DFT results

Task: estimate the PBEsol at r2SCAN's lattice result for interstitial H in cadmium telluride (C3v-symmetric defect, net charge +1).
Answer: bond length H-Te (at the defect, 64-site cell, one k-point) 1.695 Å

Q: What does r2SCAN+rVV10 give for tetrakis(dimethylamido)hafnium adsorbed on a full inhibitor layer of aniline (bound by aniline + OH* → C6H6N* + H2O; 3.8 per nm²), less one molecule per cell, on disordered RuO2 layer on Ru(0001), with 3.8 OH per nm² (a model of ruthenium's native oxide) (1.57 nm² cell) (remark: not checked against measurements; one patch of a glass that a learned potential made)?
A: The molecular adsorption energy (negative if bound) is -1.01 eV.

Task: estimate the LAK with a full core hole on r2SCAN geometries result for an O atom (neighbours Ga at 1.80 Å (which has 4 O), Zn at 1.90 Å (4 O), Zn at 1.95 Å (4 O)) in amorphous InGaZnO4 (a-InGaZnO4) (quenched structure 2, no defects, broadening of 1 eV, energy axis shifted so the ZnO peak matches experiment) (remark: not checked against measurements; a learned potential made the glass).
Answer: peak cross-section of the O K-edge absorption (the only peak) 1.14 Mb

Task: estimate the r2SCAN+rVV10 result for a surface O atom (bonded to Si, and to S of the adsorbate; accepting an H bond from O; 0.9 Å below the adsorbate-free surface's top heavy atom) beside reacted SO2 (inserted into a surface Si-O bond) on amorphous SiO2 surface at a coverage of 4.1 OH per nm² (surface coverage 0.69 nm⁻²) (remark: one small patch, and a learned potential made the glass; the surface is metastable, as it has a lower form; other products may be lower).
Answer: bond length O-Si 1.68 Å, bond length O-S (to the adsorbate) 1.63 Å and hydrogen-bond length from H to its acceptor (accepted from O) 2.00 Å

Task: estimate the HSE06-D3(BJ)//r2SCAN+rVV10 result for the reaction Al* + 3 F* + 3 SiCl4(g) → Al vacancy + AlCl3(g) + 3 SiFCl3(g) at a top Al atom (originally bonded to 5 F) on α-AlF3(01-12) at the pentacoordinated surface site (lateral cell area of 1.92 nm²) (remark: r2SCAN+rVV10 missed its lab check on which materials etch).
Answer: overall reaction energy per atom removed 4.39 eV

Task: estimate the HSE06 ΔSCF on r2SCAN+rVV10 geometries result for a Si atom (in C3H9Si; bonded to 3 C, and to O of the surface) of the adsorbed product of the step SiMe3(NMe2) → SiMe3* + NMe2* on MgO(100) (clean surface) (surface coverage 0.71 nm⁻²) (remark: not checked against measurements; the product may have lower forms).
Answer: core-level Si 2p3/2 binding-energy shift (relative to Si bonded to N and 3 C in gaseous SiMe3(NMe2)) -0.56 eV

Q: What does PBE0-D3(BJ)//ωB97X-D3(BJ) give for the gas-phase dissociative ionization e⁻ + CH2(SiMe3)2 → CH2SiMe3 + SiMe3⁺ + 2 e⁻ (parent molecule: bis(trimethylsilyl)methane) (remark: not checked against measurements)?
A: The thermochemical threshold energy at 0 K is 10.03 eV.

Task: estimate the DD-r2SCAN result for Ga on the In site in bixbyite indium oxide in Ia-3 (In sublattice position coordinated by 6 O atoms, mean separation 2.18 Å, total spin magnetization 1 μB (charge state +1), 0 μB (charge state 0)).
Answer: mass-weighted displacement ΔQ between the charge states (+1/0) 3.18 amu^½ Å and largest displacement of an atom between the charge states (+1/0) 0.24 Å